compound	space group	system	functional	remark	result
monoclinic LiPtCa2	No. 8	-	r2SCAN	-	mean atomic volume 27.6 Å³/atom
(111)-oriented cubic Ga6FeY2 surface	No. 225	9.9 Å film	PBEsol	-	magnetization M 0.23 Bohr magnetons per atom
Zr6RuIn2	P-62m	-	PBEsol	-	formation energy -0.33 eV atom⁻¹
C11b MoGe2	-	Ta incorporated on the Ge sublattice (Ta_Ge), 1 in 18	mBEEF	doubtful: it includes the strain energy of another functional's geometry	energy of substitution 1.43 eV
monoclinic Nb16Y2C9	No. 12	close pair	r2SCAN	-	mean density of states in a window of roughly ±0.4 eV centred on EF 0.509 states/eV per atom; energy change ΔE on forming the pair from isolated defects -0.122 eV
SrPtZn	Pnma	(010) surface, 4.4 Å film	AM05	-	work function Φ 1.73 eV
orthorhombic TiTa4Hf3Si4	No. 38	-	PBEsol	-	mean density of states in a window of roughly ±0.4 eV centred on EF 0.537 states/eV per atom; Voigt–Reuss–Hill shear modulus 125.2 GPa; VRH Young's modulus 306.0 GPa; maximum phonon frequency at Γ (simulation cell) 414.1 cm⁻¹; enthalpy of mixing ΔH_mix from the P4/mbm end members TaTiSi and HfTaSi 5.186 meV atom⁻¹; νH 0.222
(010)-oriented triclinic Pb2Mg2Se3Te surface	No. 1	4.2 Å film	r2SCAN	-	electron affinity 2.90 eV